Crystal & Functional & Shortest nearest-neighbor distance across the interface [Å] & Interfacial dipole shift [eV] \\
\hline
TaN (11-20) (P-6m2)/orthorhombic Ca3VN3 (010) & r2SCAN+rVV10 & 2.26 & 3.41 \\